We ran GGA-PBEsol on hexagonal ZnLaP (P6₃/mmc) and found that its mean atomic volume is 20 Å³ per atom.
We ran GGA-PBEsol on TbYIn2Al4 (P4/mmm) and found that its mass per unit volume is 5.969 g/cc, its mean NN distance is 3.050 Å, its a-axis length is 4.362 Å, its unit cell dimension c is 8.558 Å and its avg. NN distance at the Tb site (12 neighbors) is 3.058 Å.